Simulation summary

formula & space group & system & method & remark & result & experiment \\
\hline
RhNiP & P4/nmm & (100) surface, 3.5 Å film & PBEsol & - & work function 4.78 eV & - \\
Si$_4$TaW & P4/mmm & (101) facet, 12.0-Å-thick slab & LDA & - & work function 5.17 eV & - \\
C$_2$CaRu$_2$ & I4/mmm & neutral Ca-on-Ru antisite defect, periodic cell with 25 atoms & r2SCAN & - & mean outward shift of the defect site's first shell of neighbours 0.120 Å; largest shift of a host atom 1.077 Å & - \\
LuZnSn2 & P4/nmm & (100) surface, 4.3 Å film & r²SCAN+SOC & - & surface energy 0.75 J/m2 & - \\
C$_2$GeSi$_8$Sn$_5$ & Amm2 & - & PET-OMAD-S (machine-learned potential) & - & elastic Debye temperature 343.6 K & - \\
Cu$_2$HfSi$_2$ & I4/mmm & Zn dopant on a Si site, 1 of 10 replaced & r2SCAN & - & density of states within about 0.4 eV of the Fermi level 0.198 states/eV per atom & - \\
L12 Ir$_3$U & - & (111) facet, 6.9-Å-thick slab & HSEsol & - & density of states within about 0.2 eV of the Fermi level 0.663 states/eV per atom & - \\
(10$\bar{1}$0)-oriented Rb$_{2}$KRhCl$_{6}$ surface & P$\bar{3}$m1 & 12.1-Å-thick slab & r²SCAN+rVV10+SOC & - & electron affinity 3.33 eV & - \\
Mg2Cd3Zn3S8 & Pm & neutral F interstitial, 32-atom cell & HSE06 & - & calculated widest gap near the Fermi level 2.881 eV; calculated gap between filled and empty levels 0.000 eV & - \\
Cu$_2$La$_2$Mg & P4/mbm & - & r2SCAN & - & lattice constant a 7.974 Å; lattice constant c 3.872 Å; density 5.790 g/cm³; mean distance to the nearest neighbour 2.935 Å; shortest distance between two atoms 2.706 Å & a = 7.921 Å (Mo2FeB2 type) \\
CoHfNiZr & Amm2 & (110) facet, 6.3-Å-thick slab & HSE06 & doubtful: it includes the strain energy of another functional's geometry & surface energy 1.94 J/m2 & - \\
GePdTi & P$\bar{6}$m2 & (11$\bar{2}$0) facet, 10.6-Å-thick slab & LDA & - & calculated band gap 0.00 eV & - \\